Calculated properties

HISS + one-dimensional multiphonon theory with HSE06 coupling run on alpha-quartz silicon(IV) oxide, defect pair of a C dopant on a Si site and an O vacancy, net spin 1 μB at charge -1 and 0 μB at charge -2 (remark: it has rearranged away from the named sites; the repulsion is overstated; such values missed their lab check badly, and real capture can be far faster) finished: direct nonradiative multiphonon electron capture cross section at T = 300 K, initial charge state -1 = 3.3e-21 cm²
DD-r2SCAN + one-dimensional multiphonon theory with HSE06 coupling run on 4H-SiC (P63mc), P on C's site next to interstitial C, on the hexagonal site of C, net spin 0 μB at charge +1 and 1 μB at charge 0 (remark: may be a broken-symmetry spin state; it has rearranged away from the named sites; the carrier moves to other atoms on the way, and a lower barrier may exist; such values missed their lab check badly, and real capture can be far faster) finished: σp (direct multiphonon, 300 K, q = 0) = 2.7e-21 cm²
HISS + one-dimensional multiphonon theory with HSE06 coupling run on m-hafnium dioxide, defect pair of H in an interstitial position and an O interstitial, net spin 1 μB at charge -2 and 0 μB at charge -3, in a metastable form at charge -2 (remark: one charge is never the lowest (negative U); the pair isn't bound at some charges; such values missed their lab check badly, and real capture can be far faster) finished: direct nonradiative multiphonon electron capture cross section at T = 300 K, initial charge state -2 = 7.9e-20 cm²
HISS + one-dimensional multiphonon theory with HSE06 coupling run on zinc-blende gallium monoarsenide (#216), Os dopant on a Ga site, net spin 0 μB at charge +1 and 1 μB at charge 0 (remark: other routes probably dominate; such values missed their lab check badly, and real capture can be far faster) finished: σp (direct multiphonon, 300 K, q = 0) = 1.6e-22 cm²
r2SCAN + one-dimensional multiphonon theory with HSE06 coupling run on beta-Si3N4 (P63/m), B on Si's site next to O on N's site, on the N site with 3 Si neighbours at a mean 1.73 Å, net spin 0 μB at charge 0 and 1 μB at charge -1 (remark: one charge is never the lowest (negative U); such values missed their lab check badly, and real capture can be far faster) finished: direct nonradiative multiphonon electron capture cross section at T = 300 K, initial charge state 0 = 2.7e-17 cm²
HISS + one-dimensional multiphonon theory with HSE06 coupling run on tetragonal germanium oxide, Ir dopant on a Ge site, net spin 2 μB at charge +1 and 1 μB at charge 0 (remark: other routes probably dominate; depends on where the coupling is taken; such values missed their lab check badly, and real capture can be far faster) finished: σp (direct multiphonon, 300 K, q = 0) = 1.1e-21 cm²
DD-r2SCAN + one-dimensional multiphonon theory with HSE06 coupling run on boron nitride (BN) (#216), H in an interstitial position, net spin 1 μB at charge 0 and 0 μB at charge -1, in a metastable form at charge 0 (remark: from an extrapolated curve; other routes probably dominate; such values missed their lab check badly, and real capture can be far faster) finished: σp (direct multiphonon, 300 K, q = -1) = 1.1e-19 cm²
r2SCAN + one-dimensional multiphonon theory with HSE06 coupling run on corundum (aluminium oxide), Re dopant on an Al site, net spin 1 μB at charge -1 and 0 μB at charge -2 (remark: such values missed their lab check badly, and real capture can be far faster) finished: direct nonradiative multiphonon electron capture cross section at T = 300 K, initial charge state -1 = 7e-19 cm²
HISS + one-dimensional multiphonon theory with HSE06 coupling run on m-zirconium oxide, vanadium dopant on a Zr site, net spin 1 μB at charge +2 and 0 μB at charge +1 (remark: the same atoms are lower as another defect; the host also self-traps holes; such values missed their lab check badly, and real capture can be far faster) finished: σp (direct multiphonon, 300 K, q = +1) = 5.5e-18 cm²
r2SCAN + one-dimensional multiphonon theory with HSE06 coupling run on Si2N2O (Cmc21), P on Si's site, net spin 0 μB at charge +1 and 1 μB at charge 0 (remark: one charge is never the lowest (negative U); such values missed their lab check badly, and real capture can be far faster) finished: σp (direct multiphonon, 300 K, q = 0) = 1.2e-19 cm²
HISS + one-dimensional multiphonon theory with HSE06 coupling run on wurtzite aluminium nitride (#186), C dopant on an Al site, net spin 1 μB at charge 0 and 0 μB at charge -1 (remark: such values missed their lab check badly, and real capture can be far faster) finished: direct nonradiative multiphonon electron capture cross section at T = 300 K, initial charge state 0 = 4e-15 cm²
r2SCAN + one-dimensional multiphonon theory with HSE06 coupling run on ordered Hf0.5Zr0.5O2 (#7), oxygen divacancy, on the O site with 2 Hf + 1 Zr neighbours at a mean 2.11 Å and the O site with 2 Hf + 2 Zr neighbours at a mean 2.19 Å, net spin 1 μB at charge -1 and 0 μB at charge -2, in a metastable form at charge -1 (remark: one charge is never the lowest (negative U); such values missed their lab check badly, and real capture can be far faster) finished: direct nonradiative multiphonon electron capture cross section at T = 300 K, initial charge state -1 = 5e-16 cm²